Calculated properties

PET-OMat-S (machine-learned potential) gives TiFeCuAl (space group No. 216) a Hill shear modulus of 55.21 GPa, an aggregate Young's modulus Y (VRH) of 145.4 GPa, a stiffness matrix element C11 of 169.4 GPa, a stiffness matrix element C12 of 113.7 GPa, a stiffness matrix element C44 of 87.10 GPa and a νH of 0.317.
MACE-MPA-0 (machine-learned potential) predicts that Y5Bi4Sb (space group No. 71) has a Hill shear modulus of 31.05 GPa, an aggregate Young's modulus Y (VRH) of 77.86 GPa, a highest Γ-point phonon frequency of the simulation cell of 147.8 cm^-1, a νH of 0.254, a longitudinal sound velocity vl (polycrystalline) of 3.574 km s⁻¹ and an isotropic aggregate VS of 2.053 km s⁻¹.
PET-OMat-S (machine-learned potential) predicts that LiFeCl4 (space group No. 82) (remark: doubtful: it relaxed to a cell whose proportions differ from the given one's by over 8%) has a Hill shear modulus of 3.13 GPa, an aggregate Young's modulus Y (VRH) of 7.35 GPa, a stiffness matrix element C11 of 7.43 GPa, a stiffness matrix element C12 of -0.46 GPa, a stiffness matrix element C13 of 3.42 GPa and a stiffness matrix element C33 of 8.69 GPa.
SevenNet-0 (machine-learned potential) gives MoPt3Cu2 (space group No. 123) a Hill shear modulus of 54.91 GPa, an aggregate Young's modulus Y (VRH) of 152.3 GPa, a stiffness matrix element C11 of 321.1 GPa, a stiffness matrix element C12 of 204.8 GPa, a stiffness matrix element C13 of 180.4 GPa and a stiffness matrix element C33 of 266.0 GPa.